Simulation summary

DFT-LDA run on NbMo₂S₃Se₃ (P3m1, trigonal), uniaxially strained by -0.5% along [11̄00] finished: density of states within about 0.2 eV of the Fermi level = 0.309 states/eV per atom
HSE06 hybrid DFT run on Sr₂Ca₂Sb₂Se (I4/mmm, tetragonal), constrained to the Ba₂Ca₂Sb₂Se lattice finished: mean distance to the nearest neighbour = 3.057 Å, mean distance from the Sr site to its first shell of neighbours = 3.204 Å
r2SCAN meta-GGA run on Sr2SnO4 (P21/c), +0.8% uniaxial strain along [010] (remark: doubtful) finished: hole mass (harmonic mean over directions) = 3.517 m_e
r2SCAN meta-GGA run on CrSi2-type WAl₂, at p = 2 GPa finished: density of states within about 0.2 eV of the Fermi level = 0.691 states/eV per atom